Calculated properties

r²SCAN run on triclinic WSr2N3 (P-1) finished: 24 component of the elastic stiffness tensor in Voigt notation = -1.6 GPa, 25 component of the elastic stiffness tensor in Voigt notation = -1.7 GPa, 26 component of the elastic stiffness tensor in Voigt notation = 4.3 GPa, 34 component of the elastic stiffness tensor in Voigt notation = 14.1 GPa, 35 component of the elastic stiffness tensor in Voigt notation = 4.4 GPa, 36 component of the elastic stiffness tensor in Voigt notation = 2.7 GPa
r2SCAN+rVV10 run on monoclinic CsSbBr6 (C2/m) (remark: elastically unstable) finished: 44 component of the elastic stiffness tensor in Voigt notation = -2.1 GPa, 55 component of the elastic stiffness tensor in Voigt notation = 8.3 GPa, 66 component of the elastic stiffness tensor in Voigt notation = 2.5 GPa, 15 component of the elastic stiffness tensor in Voigt notation = 6.4 GPa, 25 component of the elastic stiffness tensor in Voigt notation = -0.6 GPa, 35 component of the elastic stiffness tensor in Voigt notation = -0.5 GPa
r²SCAN run on Ti6CuP2 (P-62m) finished: 11 component of the elastic stiffness tensor in Voigt notation = 290 GPa, 12 component of the elastic stiffness tensor in Voigt notation = 102 GPa, 13 component of the elastic stiffness tensor in Voigt notation = 97.8 GPa, 33 component of the elastic stiffness tensor in Voigt notation = 229 GPa, 44 component of the elastic stiffness tensor in Voigt notation = 104 GPa
r²SCAN run on parkerite-type Bi2Ni3Se2 finished: 11 component of the elastic stiffness tensor in Voigt notation = 102 GPa, 12 component of the elastic stiffness tensor in Voigt notation = 54.6 GPa, 13 component of the elastic stiffness tensor in Voigt notation = 48.7 GPa, 22 component of the elastic stiffness tensor in Voigt notation = 105 GPa, 23 component of the elastic stiffness tensor in Voigt notation = 37.4 GPa, 33 component of the elastic stiffness tensor in Voigt notation = 97.5 GPa
r²SCAN run on monoclinic Sm2C3N6 (C2/m) finished: 46 component of the elastic stiffness tensor in Voigt notation = -0.1 GPa
r2SCAN+U run on triclinic Co2CuBaF8 (P-1) finished: 44 component of the elastic stiffness tensor in Voigt notation = 23.5 GPa, 55 component of the elastic stiffness tensor in Voigt notation = 22.0 GPa, 66 component of the elastic stiffness tensor in Voigt notation = 26.4 GPa, 14 component of the elastic stiffness tensor in Voigt notation = 4.9 GPa, 15 component of the elastic stiffness tensor in Voigt notation = -7.0 GPa, 16 component of the elastic stiffness tensor in Voigt notation = 2.2 GPa
r2SCAN+rVV10 run on monoclinic Rb2SiOSe2 (C2/m) (remark: elastically unstable) finished: 11 component of the elastic stiffness tensor in Voigt notation = 25.9 GPa, 12 component of the elastic stiffness tensor in Voigt notation = 2.9 GPa, 13 component of the elastic stiffness tensor in Voigt notation = 13.6 GPa, 22 component of the elastic stiffness tensor in Voigt notation = 47.7 GPa, 23 component of the elastic stiffness tensor in Voigt notation = -3.4 GPa, 33 component of the elastic stiffness tensor in Voigt notation = 33.6 GPa
r²SCAN run on orthorhombic strontium zinc oxysulfide (SrZnOS) (Pnma) finished: 44 component of the elastic stiffness tensor in Voigt notation = 42.9 GPa, 55 component of the elastic stiffness tensor in Voigt notation = 28.6 GPa, 66 component of the elastic stiffness tensor in Voigt notation = 20.2 GPa
r2SCAN+rVV10 run on orthorhombic mercury selenide (HgSe) (Pnma) finished: 11 component of the elastic stiffness tensor in Voigt notation = 27.4 GPa, 12 component of the elastic stiffness tensor in Voigt notation = 11.1 GPa, 13 component of the elastic stiffness tensor in Voigt notation = 18.3 GPa, 22 component of the elastic stiffness tensor in Voigt notation = 65.4 GPa, 23 component of the elastic stiffness tensor in Voigt notation = 29.4 GPa, 33 component of the elastic stiffness tensor in Voigt notation = 36.2 GPa
r²SCAN run on orthorhombic AlTh (Cmcm) finished: 44 component of the elastic stiffness tensor in Voigt notation = 31.3 GPa, 55 component of the elastic stiffness tensor in Voigt notation = 79.8 GPa, 66 component of the elastic stiffness tensor in Voigt notation = 35.0 GPa
r²SCAN run on monoclinic Co2Y2GeSiC (Cm) finished: 44 component of the elastic stiffness tensor in Voigt notation = 108 GPa, 55 component of the elastic stiffness tensor in Voigt notation = 64.0 GPa, 66 component of the elastic stiffness tensor in Voigt notation = 74.2 GPa, 15 component of the elastic stiffness tensor in Voigt notation = 5.3 GPa, 25 component of the elastic stiffness tensor in Voigt notation = 7.1 GPa, 35 component of the elastic stiffness tensor in Voigt notation = -24.6 GPa
r2SCAN+U run on rhombohedral V3O7P (R3m) finished: 11 component of the elastic stiffness tensor in Voigt notation = 178 GPa, 12 component of the elastic stiffness tensor in Voigt notation = 126 GPa, 13 component of the elastic stiffness tensor in Voigt notation = 146 GPa, 33 component of the elastic stiffness tensor in Voigt notation = 263 GPa, 44 component of the elastic stiffness tensor in Voigt notation = 81.1 GPa, 14 component of the elastic stiffness tensor in Voigt notation = -8.0 GPa